Calculated properties

orthorhombic Mo2La2O7 in Pnnm by r2SCAN+U -> compression modulus 136 GPa
VO(AsO4) in P21/c by HSE06 -> theoretical direct gap E_g^dir 4.08 eV, theoretical band gap including spin-orbit coupling 4.05 eV
UOs2SiC in Cmcm by r2SCAN -> net spin moment 0.00 μB/atom
cubic PdY (210) in P213 by r2SCAN (remark: perhaps lowered by a distortion) -> surface energy σ 0.90 J/m2